formula  space group  case  method  remark  result  experiment
Bi3AsS6  P21/m  -  r²SCAN + SOC  The undoped crystal's own electrons and holes change the coefficient by 10 μV/K or more up to 10¹⁸ per cm³ at 600 K and up to 10²⁰ at 900 K, and the second set's often at heavier doping and lower temperature too. Those values, of which some even have their sign reversed, hang on the gap, and on giving electrons and holes the same relaxation time. r2SCAN usually makes a gap too narrow. HSE06 gives these bands a gap of 0.95 eV  undoped carriers of each sign (600 K) 3.8e+17 per cm³; undoped carriers of each sign (900 K) 5e+18 per cm³  -
La2MnTiS6  P21/c  at T = 300 K  r²SCAN  -  frequency below which heat is carried (50%) 41 cm-1; frequency below which heat is carried (90%) 148 cm-1  -
β-AgI  P63mc  -  r²SCAN and r²SCAN+rVV10  -  highest polar longitudinal frequency 121 cm-1  zone-centre LO phonon 124 cm⁻¹ (β, wurtzite, single crystal, E1)
Ca3CoRhO6  P-1  at 300 K  r²SCAN+U  -  frequency below which heat is carried in 100 nm grains (50%) 76 cm-1; frequency below which heat is carried in 100 nm grains (90%) 281 cm-1  -